compound, symmetry, system, method, remark, result
strontium zincate(100) surface, "Pnma, no. 62", thickness t = 5.8 Å, LDA, -, ionization potential 4.95 eV
ordered Sn0.5Ge0.5C4, "Cm, no. 8", -, PET-MAD-S 1.6 (machine-learned potential), -, elastic Debye temperature 966.0 K
orthorhombic Cu2GeSe3, Imm2, "Cd substituting for Ge, 1 in 5", HISS, -, density of states within about 0.4 eV of the Fermi level 0.235 states/eV per atom
ordered LiInS0.5Te1.5, "C2, no. 5", "neutral S_Te (site 1 of 2), supercell of 32 atoms", evGW@r2SCAN, -, calculated widest gap near the Fermi level 2.660 eV; calculated gap between filled and empty levels 2.660 eV
Ba3Ga4Si2(110) surface, "C2/m, no. 12", thickness t = 12.1 Å, r²SCAN, -, surface energy 0.84 J/m2
ScPtGa(010) surface, "Pnma, no. 62", thickness t = 4.3 Å, PET-MAD-S 1.6 (machine-learned potential), -, surface energy 1.63 J/m2
HfTiNi2, P21/m, "(100) surface, 4.7 Å film", r²SCAN, -, surface energy 1.83 J/m2
Lu4Ru7Ge6, "Im-3m, no. 229", -, optB88-vdW, -, density of states within about 0.4 eV of the Fermi level 0.759 states/eV per atom
CsVN2, "Fd-3m, no. 227", -, GGA-PBEsol, -, volume 17.7 Å³/atom
NbO, Pm-3m, "Al substituting for Nb, 1 in 12", HSE, -, density of states within about 0.4 eV of the Fermi level 0.218 states/eV per atom
SnTaNbO6, "Cm, no. 8", "neutral v_O (site 6 of 6), supercell of 27 atoms", r2SCAN50, -, calculated widest gap near the Fermi level 4.276 eV; calculated gap between filled and empty levels 4.276 eV
SrLa3MgIn3, "R3m, no. 160", -, vdW-DF-C09, doubtful: it includes the strain energy of another functional's geometry, energy of mixing from La4MgIn3 and Sr4MgIn3 in the R-3m structure 8.764 meV/atom
NbSi7N8O4, "P1, no. 1", middle one of the dopant pairs, HISS, -, calculated gap between filled and empty levels 2.964 eV; net spin moment of the cell 2 μB; largest spin moment on one atom 0.503 μB
Sn2PtS4Se2, "Cm, no. 8", "freestanding sheet, layer number N = 1", r2SCAN+D3(BJ), -, hole mass (harmonic mean over directions) 0.408 m_e
MgAg3Zn3, -, "(0001) film, about 9 Å thick (on the ordered crystal's own axes), with Hg for the outermost Ag", HSE, -, density of states within about 0.2 eV of the Fermi level 0.274 states/eV per atom
ordered Cs0.5Na0.5CdSb, "P-3m1, no. 164", -, HSE, -, calculated smallest direct gap 0.360 eV
Mn8Co(101) surface, "I4/mmm, no. 139", thickness t = 9.4 Å, MEAM (force field), -, surface energy 1.61 J/m2
NaReF6, Fm-3m, "(001) surface, 4.2 Å film", HSE, doubtful, electron affinity 5.43 eV
CrMn3S6, "R-3, no. 148", -, GGA-PBEsol, -, density of states within about 0.4 eV of the Fermi level 0.575 states/eV per atom; spin polarisation near the Fermi level -15.08 %; largest spin moment on one atom 2.324 μB
YPdTl, P31m, "In substituting for Tl, 1 in 9", SOGGA, doubtful: it includes the strain energy of another functional's geometry, substitution energy -0.42 eV
Ac4Cu2Ag2O4SeS3, "Fmm2, no. 42", -, r²SCAN, -, hole mass (harmonic mean over directions) 0.744 m_e; energy of mixing from Ac4Cu4O4SeS3 and Ac4Ag4O4SeS3 in the I4mm structure 19.97 meV/atom
L12 NbRu3, "Pm-3m, no. 221", "Mn_Nb, substitution level 1/8", AM05, -, density of states within about 0.4 eV of the Fermi level 1.105 states/eV per atom; spin polarisation near the Fermi level 1.39 %; largest spin moment on one atom 1.568 μB
La3Au2Si4(110) surface, "C2/m, no. 12", thickness t = 7.9 Å, r²SCAN, -, mean distance to the nearest neighbour 2.616 Å; distance between the film's outermost nuclei 6.479 Å; shortest distance between two atoms 2.369 Å
La2Pd4CuGa3, P-4m2, -, HSE, -, density of states within about 0.4 eV of the Fermi level 0.529 states/eV per atom